Calculated properties

Crystal; Space group; System; Theory; Remark; Result
InAl5P2As4; P1; S substituting for As (site 1 of 4), 1 in 8; r2SCAN; -; "a-axis length 4.024 Å; cell parameter along the b axis 6.545 Å; unit-cell edge length c 10.53 Å; average of the 4 shortest interatomic distances from the doping site 2.453 Å; lattice volume change on a per-atom basis -0.789 %"
Zr4VCN4; Cm; -; HSE06; -; DOS within ~0.4 eV of EF 0.301 states/eV per atom
Sr4PSe2; Cmcm; sulfur-on-phosphorus substitution, 1 of 6 replaced; r2SCAN+SOC; doubtful: it includes the strain energy of another functional's geometry; substitutional energy -1.01 eV
NbPd2; -; (010) surface slab, roughly 10 angstroms thick; HSE06; -; DOS within ~0.2 eV of EF 0.550 states/eV per atom
WIr3; Pm-3m; (111) surface, 6.7 Å film; MACE-MPA-0 (machine-learned potential); -; surface energy σ 2.44 J m⁻²
MoRhPt; I4mm; neutral antisite rhodium on the platinum sublattice, 27 atoms per supercell; HSE06; -; DOS within ~0.4 eV of EF 0.603 states/eV per atom
HfTi2Al4; I4/mmm; -; LDA; -; DOS within ~0.2 eV of EF 0.752 states/eV per atom
Ca3YHf2As6 (010); C2/m; 5.9 Å slab; HSE06; -; work function φ 4.51 eV
AuAgIn (110); I4mm; 7.6 Å slab; r2SCAN; -; DOS within ~0.2 eV of EF 0.361 states/eV per atom
KTl2TaSe4; I-42m; -; PBEsol; -; C44 1.86 GPa
Pd7ZnSb2As2 (100); I4/mmm; 8.0 Å slab; SevenNet-0 (machine-learned potential); -; surface energy σ 0.76 J m⁻²
Ti2IrGe2; P4/mnc; neutral H interstitial, 40-atom cell; PBEsol; -; DOS within ~0.4 eV of EF 0.644 states/eV per atom